{"compound": "a 5-atom In cluster on bare RuO2(110)", "system": "lowest flat-lying form", "method": "PBEsol", "remark": "the slab's magnetism may be an artefact", "minimum In-In interatomic distance in the cluster [Å]": 2.91, "minimum distance to surface O atoms [Å]": 2.12, "cluster net charge from Bader analysis [e]": 3.07, "μ_spin(cluster), Hirshfeld [Bohr magnetons]": 0.0, "adhesion energy relative to the free cluster frozen in its supported geometry (positive = bound) [eV]": 8.82}